Compound, Symmetry, System, Method, Remark, Result
AlCl2F adsorbed on Al-terminated Al3Ta(110), -, -, r²SCAN+rVV10//rev-vdW-DF2, the same calculation in rev-vdW-DF2 missed its lab check on binding energies, harmonic free energy of adsorption at 10 Pa and 200 °C -1.27 eV; harmonic free energy of adsorption at 10 Pa and 300 °C -1.01 eV; harmonic free energy of adsorption at 10 Pa and 400 °C -0.75 eV
clean TiN(100), -, "reaction [C2H5O]* + RuCp2 → C5H5* + [C2H5O]Ru(C5H5) (RuCp2 = bis(cyclopentadienyl)ruthenium) at a full inhibitor layer of ethanol (bound by EtOH → C2H5O* + ½ H2; 6.7 per nm²), less one molecule per cell,, 1.78 nm² cell", rev-vdW-DF2//r²SCAN+rVV10, "not checked against measurements; a lower path may exist; from a constrained structure, not a true saddle", transition-state energy referenced to the reactants at infinite separation 4.24 eV
α-cristobalite SiO2(101) with single silanols (one OH per surface Si) at 4.9 per nm², -, "reaction O-H* + AlEt3 → O-AlEt2* + C2H6 (first ligand exchange), 1.63 nm² cell", RPBE//r²SCAN+rVV10, not checked against measurements, "reactant adsorption energy (negative if bound) -0.01 eV; energy of the separated products relative to the separated reactants -1.53 eV; overall reaction energy at the best site found, separated reactants to separated products -1.91 eV; reaction energy from separated reactants to adsorbed products, before desorption -1.38 eV; desorption energy of the gaseous product -0.15 eV"
amorphous Ta2O5 with 4.7×10¹⁴ OH/cm², -, "reaction Ru(tmm)(CO)3 → Ru(tmm)(CO)2* + CO (Ru(tmm)(CO)3 = tricarbonyl(trimethylenemethane)ruthenium) at a full inhibitor layer of bis(dimethylamino)dimethylsilane (bound by SiMe2(NMe2)2 + H* → SiC4H12N* + C2H7N; 3.1 per nm²), less one molecule per cell,, 1.27 nm² cell, gas at 10 Pa", transition-state theory on ωB97M-V//r²SCAN+rVV10, not checked against measurements; one patch of a glass that a learned potential made; other bonds change too; the slab has a lower form; with estimated vibrations, log10 of the forward rate constant from the adsorbed state (s⁻¹) at 250 °C -2.4
gaseous Nb(OEt)5, -, name: pentaethoxoniobium, ωB97M-V//ωB97X-D3(BJ), -, niobium 4d content of the orbital containing the added electron in the relaxed negative ion 78 %; oxygen 2p content of the orbital containing the added electron in the relaxed negative ion 12 %; contribution from outside the free atoms' occupied shells to the extra electron's orbital in the optimised anion 5 %; r_rms of the extra electron's orbital in the relaxed anion 1.4 Å
Pb2ZrTiO6, R3m, Mo on Zr's site, DFT (r2SCAN), the spin is unsure, number of unpaired electrons in the +2 charge state 0.0; number of unpaired electrons in the +1 charge state 1; number of unpaired electrons in the 0 charge state 2; number of unpaired electrons in the -1 charge state 3; Mo local moment for q = +1 (PAW sphere) 0.78 μ_B; Mo local moment for q = 0 (PAW sphere) 1.52 μ_B
amorphous InGaZnO4 generated with a cooling rate of 3 K/ps, -, "Ga atom (bonded to 4 O; 3.82 Å from the defect) at an O vacancy (charge +2; the missing O was bonded to 3 In; nearest metals In at 2.3 Å, In at 2.6 Å, In at 2.7 Å, Ga at 2.8 Å and Ga at 3.1 Å)", DFT (r2SCAN), "such values missed their lab check; a learned potential made the glass; the sign means little, as η is near 1", ⁷¹Ga quadrupolar coupling constant C_Q 14.6 MHz; EFG asymmetry parameter η 0.92
Si, -, "Ta_i center, in its lowest form at each charge", hybrid DFT (HSE06), -, "diagonal component of the isotropic elastic dipole tensor, P11 = P22 = P33 (charge state +2, EF at VBM, positive for lattice expansion) 7.0 eV"
gaseous BaI, -, name: barium monoiodide, binary-encounter-Bethe (BEB) theory on Hartree-Fock orbitals with an ωB97M-V threshold, "not checked against measurements; too low, as an outer core shell is left out", peak electron-impact total ionization cross section (TICS) 13.1 Å²; electron energy at the ionization cross section maximum 36 eV
vacant O site in amorphous In–Ga–Zn oxide (In:Ga:Zn = 2:1:1), -, 171-atom sample no. 6, hybrid DFT (HSE06), a learned potential made the glass; not checked against measurements, long-range Em from the lowest-energy site in the +2 charge state 1.14 eV
"fluorinated ZnO(10-10) in the wurtzite structure, 11.9×10¹⁴ F/cm²", -, "ligand transfer F* + SnCl4 → Cl* + SnFCl3, which hands Cl to a top Zn atom (originally bonded to 4 F and 1 O), 1.34 nm² cell", RPBE//r²SCAN+rVV10, "r2SCAN+rVV10 missed its lab check on barriers; a higher saddle may lie on the way; much of the barrier may be the way back from a partly reacted state; the surface is metastable, as it has a lower form", "activation energy from the adsorbed state 0.88 eV; energy of the TS referenced to the separated reactants 1.40 eV; reverse activation energy from the adsorbed products 0.98 eV; overall energy barrier, desorption included (largest energy rise from any state to any later state) 1.40 eV"
the reactant complex of the gas-phase reaction HF + Si(OH)3(Si(OH)3) → SiH(OH)3 + SiF(OH)3, -, "singlet; second reactant: a molecular model of an oxygen vacancy, which is an Si-Si bond; surface modeled: silica", ωB97X-D3(BJ), -, H-F bond length (bond that breaks during the reaction) 0.96 Å; H-F Mayer bond order (bond broken by the reaction) 0.88; Si···Si separation for the bond broken by the reaction 2.33 Å; Mayer bond order of the Si-Si bond cleaved in the reaction 0.87; d(H–Si) for the bond formed by the reaction 2.84 Å; Mayer bond index of the H-Si bond that the reaction creates 0.00
gallium phosphide (GaP), -, "N_i center, in the lowest form on its migration path", DFT-PBEsol, not checked against measurements, defect relaxation volume for q = 0 10.5 Å³
self-trapped holes (a peroxide at charge +2) in amorphous In-Ga oxide (In:Ga = 3:1), -, "on atoms within a few Å of an O site at the top of the valence band, originally bonded to Ga at 1.82 Å, In at 2.06 Å, In at 2.10 Å, Fermi level at the conduction band minimum, against the perfect film", hybrid DFT (HSE06), "a learned potential made the glass; not checked against measurements, and a related check on crystals missed; one site in one model", formation energy at charge +2 1.93 eV
the reactant complex of the gas-phase abstraction Cu(iPr-amd) + Cl → Cu(CH3CH(CH2)NC(CH3)NCH(CH3)CH3) + HCl, -, "doublet; iPr-amd: N,N'-diisopropylacetamidinate", r²SCAN-D4//ωB97X-D3(BJ), not checked against measurements, "enthalpy minus the summed enthalpies of the isolated reactants, all at 298 K -378.1 kJ mol⁻¹"
Ir-Al compound IrAl, Pm-3m, "freestanding 3.03 nm (111) film, 35 atomic layers, both faces Al-terminated", PBEsol on rescaled r²SCAN geometries, -, Fermi-level DOS per atom 0.188 states/(eV atom)
F⁺ fragment ion production via e⁻ + ZrF(NH2) → Zr(NH2) + F⁺ + 2e⁻ in the gas phase, -, -, r²SCAN-D4//ωB97X-D3(BJ), not checked against measurements; a ground state's spin is unsure, thermodynamic energy threshold E_thr at 0 K 24.39 eV
an O vacancy holding one H in amorphous In-Ga oxide (In:Ga = 2:1), -, "mean over sites, Fermi level at the conduction band minimum, against ½O2 and ½H2", HISS, "a learned potential made the glass; not checked against measurements; some of its traps are shallow in r2SCAN, and may ionise in a larger cell", formation energy at charge -1 5.08 eV
an O vacancy with added 2 F near the interface of amorphous HfO2 on amorphous InGa3Zn2O8, -, 6.3 Å into the amorphous InGa3Zn2O8 from interface 1, HISS, one site in one model; not checked against measurements, "energy required to remove 2 F as free atoms, with the charge staying at 0 8.86 eV; Eb relative to 2 free F atoms (positive if bound), EF at the CBM of a-InGa3Zn2O8 8.86 eV"
"substrate-free HfO2 film 6 cation layers thick, cut parallel to the (110) plane of the tetragonal P42/nmc crystal", -, "indexed on a 3.6 × 3.6 × 5.2 Å cell, at +1.5% biaxial strain, bare, held to its symmetry", HSE06 on r²SCAN+rVV10 geometries, not checked against measurements; keeps its phase only while its symmetry is held; the k-mesh can miss a band edge, E_vac − E_CBM(bulk) averaged over both faces 2.64 eV
ordered Hf0.5Zr0.5O2, Cmmm, B_Hf center, DFT (r2SCAN), this charge state isn't settled, B local moment for q = +2 (PAW sphere) -0.01 μ_B
non-crystalline Ga-Zn oxide of metal composition Ga:Zn = 5:1, -, "O atom (neighbours Ga at 1.87 Å (which has 3 O), Ga at 1.89 Å (5 O), Ga at 1.89 Å (5 O); 2.86 Å from the defect) at an O vacancy holding one H (charge 0; as H on metal; the missing O was bonded to 2 Ga and 1 Zn; nearest metals Ga at 1.6 Å, Ga at 1.8 Å, Zn at 2.2 Å, Ga at 2.9 Å and Ga at 3.1 Å)", HSE06 on r²SCAN geometries, not checked against measurements; a learned potential made the glass; it may ionize in a larger cell; this form is never the stable one in HSE06, isotropic component of the ¹⁷O hyperfine tensor -62.0 MHz; oxygen-17 principal hyperfine parameter A of smallest magnitude -48.8 MHz; ¹⁷O hyperfine principal value (intermediate in magnitude) -48.9 MHz; principal ¹⁷O HFCC (largest in magnitude) -88.4 MHz
gas-phase reaction Si2Cl6 → SiCl3 + SiCl3, -, -, ωB97M-V//PBE0-D3(BJ), -, "bond dissociation enthalpy (BDE) at 298 K 325.2 kJ mol⁻¹; reaction Gibbs energy, ΔrG, at T = 298 K and p = 1 bar 267 kJ mol⁻¹; reaction Gibbs energy, ΔrG, at T = 500 K and p = 1 bar 225 kJ mol⁻¹; reaction Gibbs energy, ΔrG, at T = 700 K and p = 1 bar 183 kJ mol⁻¹"
"native oxide of tungsten, modeled as amorphous WO3 with 4.1 OH per nm²", -, "reaction [C2H3O2]* + HfCl4 → Cl* + [C2H3O2]HfCl3 at a full inhibitor layer of acetic acid (bound by AcOH + OH* → C2H3O2* + H2O; 3.4 per nm²), less one molecule per cell,, 1.46 nm² cell, gas at 10 Pa", transition-state theory on r²SCAN+rVV10, "not checked against measurements; a structure isn't fully relaxed; from a constrained structure, not a true saddle; one patch of a glass that a learned potential made; with estimated vibrations", "log₁₀ of the Arrhenius prefactor for the surface reaction starting from the adsorbed state, in s⁻¹, at 250 °C 13.1; log10 of the forward rate constant from the adsorbed state (s⁻¹) at 250 °C 0.8"
product complex for the gas-phase ligand-exchange reaction WO2Cl2 + Zn(C2H5)2 → WO2(C2H5)Cl + Zn(C2H5)Cl, -, singlet, ωB97X-D3(BJ), -, d(Zn–Cl) for the bond formed by the reaction 2.29 Å; Mayer bond index of the Zn-Cl bond that the reaction creates 0.62
bcc Mo(110) / Lu-terminated C15 Al2Lu(111) junction, -, "listed from the bottom up, matched at 14:4 surface cells, strained by up to 2.9%, close-packed rows parallel", LAK + Landauer transport, the same calculation in r2SCAN missed its lab check on sharp joins of pure metals; an idealized interface, Sharvin-corrected specific resistance 2.28 fΩ m²; mean reflection coefficient for electrons arriving from the bottom Mo layer 74.9 %; average electron reflection probability on incidence from the upper Al2Lu 49.5 %; areal Landauer conductance 0.2728 ×10¹⁵ S/m²
[Ce(C6H4O2)(H2O)7]+ (solvent: water), -, "tricapped trigonal prismatic, doublet, ligand bound by 2 phenolic O; ligand, in any protonation state: catecholate", ωB97M-V/SMD//B3LYP-D4 with no outer waters, -, Ce partial atomic charge (IAO) 1.39 e; intrinsic atomic orbital charge on the catecholate ligand -1.26 e; average intrinsic atomic orbital (IAO) charge per coordinated water molecule 0.12 e; q_IAO(most positive H) 0.426 e; electron spin population at the cerium centre 1.01
"monoclinic HfO2 (P21/c) alloyed with Y and P at 9.38% and 9.38% of the metal sites, respectively", -, "stress-free, one quasi-random Hf26Y3P3O64 cell", hybrid DFT (HSE06), -, mean static k value at fixed strain 17.7; smallest eigenvalue of the static εr tensor at zero strain change 14.4; intermediate principal value of the clamped static dielectric tensor 15.6; highest principal component of the static clamped-strain permittivity 23.1
"hydroxylated monoclinic ZrO2(-111), with 4.5 bridging OH per nm²", -, "surface Zr atom (bonded to 6 O, and to N of the adsorbate; 1.2 Å below the adsorbate-free surface's top heavy atom) beside intact adsorbed SiMe3(NHSiMe3), coverage 0.75 per nm²", r²SCAN ΔSCF on r²SCAN+rVV10 geometries, "its lab check passed, but had no case like this; its calibration, in a metal, may not carry over; a bond of the surface opens; less sure for a transition metal in a compound", "Zr 3d5/2 BE (vs. E_vac of the adsorbate-free surface, one-point calibration to experiment) 186.35 eV"
polar orthorhombic (Pca21) Hf0.5Zr0.5O2 with Gd on 6.25% of the cation sites and Ta on 6.25% of the cation sites, -, "stress-free, one quasi-random Hf14Zr14Gd2Ta2O64 cell, single domain, axis 1 the long one and 3 along the polarization as counted from fluorite", DFT (LDA), not checked against measurements, stiffness matrix element C11 403 GPa; stiffness matrix element C22 399 GPa; stiffness matrix element C33 376 GPa; stiffness matrix element C23 136 GPa; stiffness matrix element C13 131 GPa; stiffness matrix element C12 166 GPa
vapor-phase conversion of MoOF4 and SiH3 into MoOF3 and SiH3F by an abstraction mechanism, -, -, ωB97X-D3(BJ), -, Mo Hirshfeld charge (first product) 1.05 e; length of the newly formed Si–F bond in the second product 1.61 Å; Si–F Mayer bond order in the second product (new bond) 1.06; Si Hirshfeld charge (product 2) 0.43 e
lone C adatom on otherwise adsorbate-free α-Al2O3(0001), -, -, transition-state theory on r²SCAN+rVV10, "this method missed its lab check on barriers; the prefactor is assumed, and may be tenfold off", hopping rate per path in the easiest direction at 25 °C 9.2e-13 s⁻¹; hopping rate per path in the easiest direction at 100 °C 1.1e-07 s⁻¹; hopping rate per path in the easiest direction at 250 °C 0.077 s⁻¹; hopping rate per path in the easiest direction at 400 °C 140 s⁻¹